A (11-20) slab of AgIn3 [P-6m2] (8.1 Å thin film) was studied in AM05, where its density of states within about 0.2 eV of the Fermi energy equals 0.443 states/eV per atom.
Within GGA-PBEsol, the neutral point defect V_Cs in β-CsBiS2 [P2_1/c] (32-atom host supercell, chemical potentials taken from the elemental phases) is found to have an energy of formation of 3.4 eV.
Within BLYP, TiCo2Al2 [R3m] is found to have a density of states within about 0.2 eV of the Fermi energy of 0.943 states/eV per atom, a spin polarization near the Fermi level of -20.15 % and a largest on-site spin moment of 0.669 Bohr magnetons.
Within MS2, CsRbPtC2 [P3m1] is found to have a calculated lowest direct bandgap of 1.275 eV.
Within r2SCAN+SOC, the point defect C_N (next to 1 Hf, 4 Ti and 1 Zr) in HfZrTi3N5 [I4mm] (4% C doping) is found to have a density of states within about 0.4 eV of the Fermi energy of 0.396 states/eV per atom.
Within r2SCAN+rVV10, a (11-20) slab of Ti3MoAl2 [P-3m1] (8.9 Å thin film) is found to have a density of states within about 0.2 eV of the Fermi energy of 0.901 states/eV per atom.
Within GGA-PBEsol, Ta5Mn4Fe [P4/mmm] is found to have a net magnetization of 0.1 μB/atom.
Within GGA-PBEsol, the point defect Ge_In in thortveitite-type In2Si2O7 (1 of 6 replaced) is found to have an energy of substitution of 2.0 eV.
Within MACE-MPA-0 (machine-learned potential), TiV [P4/nmm] is found to have a bulk modulus B of 105 GPa.
Within HISS+SOC, a (0 1 0) slab of BaPbHgO2Br2 [Cm] (4.1 Å thin film) is found to have an ionization energy of 7.0 eV.
Within GGA-PBEsol, Ca2AlGeP [P21/m] is found to have a polycrystalline shear modulus in the Voigt-Reuss-Hill approximation of 26.18 GPa, an aggregate Young's modulus Y (VRH) of 67.38 GPa and a Poisson's ratio νH in the Hill approximation of 0.287.
Within r2SCAN+D3(BJ), a nanosheet of ordered In0.25Ga0.75Se [P2/m] (layer number N = 1) is found to have a cleavage energy of 0.3 J/m².
Within HSEsol, the point defect Sb_Te in SnMoSe3Te [P3m1] (1 of 4 replaced) is found to have a density of states within about 0.4 eV of the Fermi energy of 0.191 states/eV per atom.
delta-WC was studied in r²SCAN, where its density of states within about 0.4 eV of the Fermi energy equals 0.144 states/eV per atom.
Within DFT-LDA, Cd2GeAs4 [Pnma] (remark: doubtful: the k-points may have missed a band edge, or a crossing of bands) is found to have a calculated largest energy gap near the Fermi level of 0.257 eV and a calculated HOMO-LUMO gap of 0.257 eV.
The point defect Mg_Mn in Mn2B [I4/mcm] (1 of 16 replaced) was studied in r²SCAN (remark: doubtful: the cells may be in different spin or electronic states, so their differences needn't come from the stated change), where its energy of substitution equals -1.7 eV.
Within HSE, a (1 1 0) slab of Sc3PdO [Cmcm] (6.4 Å thin film) is found to have a work function Φ of 2.8 eV.
Within HSE, ordered Zn0.5Cd0.5Se [Pmn2_1] is found to have an E_f of -0.8 eV/atom.
The point defect Hg_Al in In3Ga3Al2N8 [C222] (1 of 4 replaced) was studied in r²SCAN, where its calculated largest energy gap near the Fermi level equals 0.944 eV and its calculated HOMO-LUMO gap equals 0.000 eV.
Within HISS, a sheet of GdSI is found to have an electron affinity χ of 3.7 eV.
Within HISS, a (010) film of CaPb2Te3 (about 10 Å thick) is found to have an electron affinity χ of 3.3 eV.
Within vdW-DF2, the point defect Cl_O in CaCu6O8 [Fm-3m] (1 of 32 replaced) is found to have a density of states within about 0.4 eV of the Fermi energy of 0.522 states/eV per atom.
A (1 1 0) slab of Ba2SrSeO6 [Fm-3m] (5.9 Å thin film) was studied in HSE, where its surface energy γ equals 1.0 J/m².
A neutral Ga-on-In antisite (site 1 of 6) in In6GaP6Sb [Cm] (42-atom cell) was studied in r²SCAN, where its calculated HOMO-LUMO gap equals 0.000 eV.